Simulation summary

Calculations on a Ga atom (bonded to 4 O at 1.84 to 1.90 Å) (the lower in coupling of 2 such) in amorphous In-Ga oxide (In:Ga = 1:5) (defect-free, quenched sample 5) with r2SCAN with semicore states (remark: such values missed their lab check; a learned potential made the glass) yield a quadrupole coupling C_Q of ⁷¹Ga of -18.4 MHz.
Calculations on a Ga atom (bonded to 4 O at 1.78 to 1.92 Å) in amorphous Ga-Zn mixed oxide with a molar Ga-to-Zn ratio of 2:1 (sample 6, generated by quenching, no defect introduced) with LAK on r2SCAN geometries (remark: such values missed their lab check; a learned potential made the glass) yield a quadrupole coupling C_Q of ⁷¹Ga of -29.6 MHz.
With DFT-r2SCAN, we obtain for a Ga atom (bonded to 5 O; 3.96 Å from the defect) at an O vacancy holding two H (charge +2; as one H on metal and a hydroxyl; the missing O was bonded to 1 In, 1 Ga and 1 Zn; nearest metals Ga at 2.0 Å, In at 2.2 Å, Zn at 2.2 Å, Ga at 3.2 Å and Ga at 3.8 Å) in amorphous In-Ga-Zn oxide (In:Ga:Zn = 1:4:1) (remark: such values missed their lab check; a learned potential made the glass) a quadrupole coupling C_Q of ⁷¹Ga of -13.8 MHz and a field-gradient asymmetry η of 0.71.
With DFT-r2SCAN, we obtain for a Ga atom (bonded to 4 O; 3.74 Å from the defect) at interstitial H (charge -1; as a hydroxyl; nearest metals Zn at 2.5 Å, Ga at 2.5 Å, Ga at 2.6 Å, Ga at 2.6 Å and Ga at 2.8 Å) in amorphous Ga-Zn mixed oxide with a molar Ga-to-Zn ratio of 5:1 (remark: such values missed their lab check; a learned potential made the glass; metals trap two of the electrons) a quadrupole coupling C_Q of ⁷¹Ga of -17.5 MHz and a field-gradient asymmetry η of 0.67.
With LAK on r2SCAN geometries, we obtain for a Ga atom (bonded to 5 O; to 4 O without the defect; 2.84 Å from the defect) at an O vacancy (charge 0; the missing O was bonded to 3 Ga; nearest metals Ga at 1.4 Å, Ga at 1.5 Å, Ga at 2.8 Å, Ga at 3.2 Å and Ga at 3.3 Å) in amorphous Ga<sub>2</sub>O<sub>3</sub> (a-Ga<sub>2</sub>O<sub>3</sub>) (remark: such values missed their lab check; a learned potential made the glass) a quadrupole coupling C_Q of ⁷¹Ga of 19.3 MHz.
Calculations on a Ga atom (bonded to 4 O; 3.92 Å from the defect) at an O vacancy (charge 0; the missing O was bonded to 2 In and 2 Ga; nearest metals In at 1.8 Å, Ga at 2.1 Å, Ga at 2.1 Å, In at 2.6 Å and Ga at 3.3 Å) in amorphous In-Ga mixed oxide with a molar In-to-Ga ratio of 1:2 with LAK on r2SCAN geometries (remark: such values missed their lab check; a learned potential made the glass; the sign means little, as η is near 1) yield a quadrupole coupling C_Q of ⁷¹Ga of 14.4 MHz.
Calculations on a Ga atom (bonded to 4 O; 3.97 Å from the defect) at an O vacancy holding two H (charge 0; as two H on metals; the missing O was bonded to 2 Ga and 1 Zn; nearest metals Ga at 1.7 Å, Ga at 2.9 Å, Ga at 3.1 Å, Zn at 3.6 Å and Ga at 3.7 Å) in amorphous Ga-Zn mixed oxide with a molar Ga-to-Zn ratio of 1:1 with LAK on r2SCAN geometries (remark: such values missed their lab check; a learned potential made the glass; includes a lasting rearrangement of the glass) yield a quadrupole coupling C_Q of ⁷¹Ga of -11.3 MHz.
With DFT-r2SCAN, we obtain for a Ga atom (bonded to 5 O; 3.81 Å from the defect) at an O vacancy holding two H (charge 0; as two H on metals; the missing O was bonded to 2 In and 1 Ga; nearest metals Ga at 2.0 Å, In at 2.0 Å, In at 2.2 Å, Ga at 3.2 Å and Ga at 3.4 Å) in amorphous In-Ga-Zn oxide (In:Ga:Zn = 3:2:1) (remark: such values missed their lab check; a learned potential made the glass) a quadrupole coupling C_Q of ⁷¹Ga of 17.8 MHz and a field-gradient asymmetry η of 0.82.
Calculations on a Ga atom (bonded to 4 O; 3.04 Å from the defect) at interstitial H (charge -1; as a hydroxyl; nearest metals Zn at 2.4 Å, Ga at 2.6 Å, In at 2.7 Å, In at 2.8 Å and Ga at 3.0 Å) in amorphous mixed oxide of indium, gallium and zinc in the atomic proportions 2:3:1 with HSE06 on r2SCAN geometries (remark: such values missed their lab check; a learned potential made the glass; it may ionize in a larger cell; metals trap two of the electrons, and in HSE06 such forms are almost never as stable as charge +1) yield a quadrupole coupling C_Q of ⁷¹Ga of 25.3 MHz.